Computed values

| formula | space group | system | theory | result |
|---|---|---|---|---|
| Y8CP3S4 | R-3m | neutral vacancy on the S sublattice (V_S) (site 1 of 2), 32-atom cell | r2SCAN meta-GGA | DOS near EF (about ±0.4 eV) 0.335 states/eV per atom |
| barium gold phosphide (Ba2AuP) | R3m | (11-20) surface, 11.4 Å film | HSE06 hybrid DFT | γ_surf 0.42 J m-2 |
| SrCO3 | Imm2 | B incorporated on the C sublattice (B_C), 1 in 8 | DD-PBE0 | calculated occupied-unoccupied gap 4.201 eV; total spin moment per cell 1 μB; largest single-site spin moment (m_max) 0.652 μB |
| lithium antimonide (Li3Sb) | Immm | - | AFQMC | cohesive energy Ec 2.688 eV atom⁻¹ |
| lanthanum tantalum oxide (LaTaO4) | I41/a | - | r2SCAN meta-GGA | a 5.410 Å; c-axis length 11.59 Å; theoretical density 7.516 g/cm^3; average nearest-neighbor distance ⟨dNN⟩ 1.980 Å; shortest nearest-neighbor distance 1.875 Å |
| Ir-In compound IrIn3 | Pnma | - | SCAN+rVV10 | DOS near EF (about ±0.4 eV) 0.350 states/eV per atom |
| Ru-Al compound RuAl2 | I4/mmm | Rh incorporated on the Al sublattice (Rh_Al), 1 in 18 | r²SCAN+rVV10 | ΔE_sub 0.73 eV |
| lanthanum zinc gallium germanide (LaZn2GaGe) | Imm2 | (010) surface, 4.3 Å film | r2SCAN meta-GGA | average nearest-neighbor distance ⟨dNN⟩ 2.686 Å; height difference between the highest and lowest nuclei in the film 2.701 Å; shortest nearest-neighbor distance 2.539 Å |
| Y-Rh-Zn compound YRhZn4 | F-43m | Sc incorporated on the Y sublattice (Sc_Y), 1 in 4 | GW (G0W0 from r²SCAN) | calculated widest DOS gap near the Fermi level EF 0.627 eV; calculated occupied-unoccupied gap 0.627 eV |
| Rh-Co-Al compound RhCo2Al4 | R-3m | (10-11) surface, 10.4 Å film | DFT (PBEsol) | net spin moment 0.09 μ_B/atom |
| Nb4Pd5 | I4/mmm | - | HSE06 hybrid DFT | DOS near EF (about ±0.4 eV) 0.576 states/eV per atom |
| titanium gallium carbide (Ti2GaC) | R-3m | (11-20) surface, 7.6 Å film | DFT-LDA | workfunction 3.42 eV |